{"formula": "O_i near the SiO2/4H-SiC interface on the polar c-plane faces", "case": "0.6 Å past interface 2 into amorphous SiO2 on the 4H-SiC(000-1) C face, bonds to 2 Si when charged 0, to 2 Si when charged -2", "xc": "r²SCAN", "remark": "one site in one model; includes a wider rearrangement of the stack; its rebonding leaves an atom further out short of a bond; the defect moves or rebonds away from this site; not converged with the cell's size; the same calculation in HSE06 missed its lab check", "position of the 0/-2 charge transition level relative to the valence-band maximum of 4H-SiC [eV]": 2.27}